Simulation summary

r²SCAN gives Na2SiP2 in Ibam a bulk modulus of 35 GPa.
r²SCAN gives Hf4NiBi2 in I4/mcm a bulk modulus of 89 GPa.
r²SCAN+rVV10 predicts that Mg2HgSe3 in P-4m2 has a bulk modulus of 51 GPa.
r²SCAN predicts that tetragonal CrNi6Zn in No. 123 has a bulk modulus of 195 GPa.
r²SCAN gives cubic Zr3AgN in No. 221 a bulk modulus of 154 GPa.
r²SCAN+rVV10 predicts that half-Heusler TiPdSn has a bulk modulus of 136 GPa.
r²SCAN gives hexagonal YNbN2 in No. 194 a bulk modulus of 246 GPa.
r²SCAN+rVV10 predicts that orthorhombic Ba3ZnIn in No. 63 has a bulk modulus of 17 GPa.
r²SCAN+U gives sarcopside Fe3(PO4)2 in No. 14 a bulk modulus of 98 GPa.
r²SCAN+rVV10 gives Sc6In2N in Fm-3m a bulk modulus of 83 GPa.
r²SCAN+rVV10 predicts that rhombohedral Sc2SiTe in No. 166 has a bulk modulus of 74 GPa.
r²SCAN gives hexagonal GdMgPt in No. 189 a bulk modulus of 88 GPa.
r²SCAN predicts that monoclinic Mn9Co8CuAl18 in No. 12 has a bulk modulus of 105 GPa.
r²SCAN predicts that tetragonal YCu4Si2 in No. 136 has a bulk modulus of 129 GPa.
r²SCAN predicts that rhombohedral Ba3PdAs2 in No. 166 has a bulk modulus of 33 GPa.
r²SCAN+rVV10 predicts that Au4Sn in C2/m has a bulk modulus of 131 GPa.